Calculated properties

At the r2SCAN level, monoclinic Sr2InF7 (P2_1/c) shows a mass density of 5.04 g/cc, an E_compound − E_competing phases of -28 meV atom⁻¹ and an E_coh per atom of 4.92 eV/atom.
According to the study of adsorption in HSE06+D4 (starting from r2SCAN+rVV10's structures), tetragonal AgIn3Sb2Te2(114) surface (P-4m2) (slab: large) has an energy change on hydrogen adsorption using the HSE06 hybrid functional with Grimme's D4 dispersion of 0.68 eV.
At the r2SCAN level, hexagonal NaRh2Sn (P6_3/mmc) (spin polarization neglected) shows a mass density of 6.17 g/cc, an E_coh per atom of 3.81 eV/atom and a Fermi-level density of states of 0.961 per eV per atom.
According to r2SCAN, kesterite Ag2ZnGeSe4 has an average volume per atom of 25 Å³/atom.
At the r2SCAN level, AcCuGa6 (P4/mmm) shows an average volume per atom of 19 Å³/atom.
At the r2SCAN level, orthorhombic HfAu3(011) surface (Pmmn) shows a surface energy σ of 1.3 J/m².
According to r2SCAN+rVV10, Sc4SiSe3 (I4/mmm) has a magnetization M of 0.0 μ_B/atom.
According to HSE06+D3, Zn2GeSe4 (I-42m) has a formation energy from the elements of -0.6 eV/atom.